Computed values

| Crystal | Space group | System | Functional | Remark | Result |
|---|---|---|---|---|---|
| Ba₄RhAu | #12 | - | SOGGA | - | E_f -0.27 eV/atom |
| GeScSbTe4 | Cm | - | r²SCAN+rVV10 | - | V/N 30.8 Å³/atom |
| PbGe₃O₈ | #12 | -1.6% uniaxial strain along [010] | r2SCAN meta-GGA | - | V/N 10.4 Å³/atom |
| CaLaPd2As2 | P-3m1 | - | HSE06 hybrid DFT | doubtful: it includes the strain energy of another functional's geometry | E_f -1.32 eV/atom |
| HgMg3S4 | R3m | - | GAM | - | directional harmonic mean hole mass ⟨1/m_h*⟩⁻¹ 0.585 m_e; polycrystalline shear modulus in the Voigt-Reuss-Hill approximation 20.93 GPa; Young's modulus E in the Hill approximation 55.32 GPa; C11 86.26 GPa; C12 37.20 GPa |
| SiI₃At | #31 | - | HSE06+D3 | - | computed band-gap energy 3.29 eV |
| KScRu₂O₆ | #123 | - | LAK | - | DOS near E_F (about ±0.2 eV) 0.498 states/eV per atom |
| hexagonal pentaniobium trisilicide | - | - | r2SCAN meta-GGA | - | DOS near E_F (about ±0.4 eV) 0.643 states/eV per atom |
| tungsten diarsenide | #12 | +2.4% biaxial strain in the (100) plane | SCAN | - | DOS near E_F (about ±0.2 eV) 0.295 states/eV per atom; E_strained − E_unstrained 17.23 meV per atom; mean in-plane normal stress in the tension-positive convention 6.863 GPa |
| PuTl₃ | #221 | +4.5% biaxial strain in the (111) plane | DFT-LDA | - | DOS near E_F (about ±0.4 eV) 1.886 states/eV per atom; maximum local spin moment 5.293 μB; E_strained − E_unstrained 34.06 meV per atom; mean in-plane normal stress in the tension-positive convention 4.315 GPa |
| SrPdSb₂O₆ | #146 | on the lattice of SrPdBi2O6 | r2SCAN meta-GGA | - | electron effective mass 1.13 m_e |
| Y₄HfRh₅ | #123 | - | HSE06 hybrid DFT | doubtful: it includes the strain energy of another functional's geometry | E_f -1.07 eV/atom |
| TaGe | #194 | - | DFT (PBEsol) | - | V/N 16.5 Å³/atom |
| V2WNb2 | R-3m | - | MACE-MPA-0 (machine-learned potential) | - | C44 67.73 GPa; Hill-averaged Poisson ratio 0.430; polycrystalline longitudinal elastic wave velocity v_l 4.890 km/s; transverse sound velocity v_t of the polycrystalline aggregate 1.710 km/s; θ_D from the mean sound velocity 230.0 K |
| CaYAu₂Sn₂ | #164 | - | r2SCAN meta-GGA | - | ρ 8.695 g cm⁻³; mean NN distance 2.902 Å; cell parameter a 4.701 Å; unit-cell edge length c 7.588 Å; average distance from the Au site to its 3 nearest neighbors 2.719 Å |
| tin carbide | #186 | - | TPSS | - | directional harmonic mean hole mass ⟨1/m_h*⟩⁻¹ 0.179 m_e |